{"formula": "Mn2GaAlSi2", "sg": "#99", "xc": "r²SCAN", "bulk modulus B0 [GPa]": 186}
{"formula": "Bi(IO3)(SeO3)", "sg": "P21/c", "xc": "r²SCAN+rVV10", "crystallographic density Dx [g/cm³]": 6.15, "energy relative to competing phases [meV per atom]": -4, "cohesive energy [eV/atom]": 3.50}
{"formula": "CsGe", "sg": "C2/c", "xc": "r²SCAN+rVV10", "calculated Eg^dir [eV]": 1.66}
{"formula": "zinc-blende beryllium polonide", "xc": "r²SCAN", "heat of formation [eV/atom]": -0.1}
{"formula": "Cr3Co2SiN", "sg": "Fd-3m", "xc": "GGA-PBEsol", "calculated VBM–CBM gap [eV]": 0.0}
{"formula": "BaPtP2O7", "sg": "C2/m", "xc": "r²SCAN+rVV10", "heat of formation [eV/atom]": -2.3}
{"formula": "DyLuO2S", "sg": "#156", "xc": "r²SCAN", "crystallographic density Dx [g/cm³]": 8.41, "energy relative to competing phases [meV per atom]": 4}
{"formula": "HgGa2O4", "sg": "#62", "xc": "r²SCAN", "shear modulus G [GPa]": 59, "Young's modulus [GPa]": 151}